{"formula": "splitting of surface-bound Ta(CH2)(CH3)2Cl2 into surface-bound Ta(CH3)2Cl2 and CH2 on the nitrogen-terminated (10-11) face of the epsilon phase of TaN", "xc": "r2SCAN+rVV10//rev-vdW-DF2", "remark": "this method puts whole depositions too far uphill", "reaction energy at infinite separation of the adsorbed species [eV]": -0.49}
{"formula": "BF2* dissociation to BF* + F* at the (110) surface of molybdenum", "xc": "RPBE//rev-vdW-DF2", "remark": "not checked against measurements", "reaction energy at infinite separation of the adsorbed species [eV]": -0.43}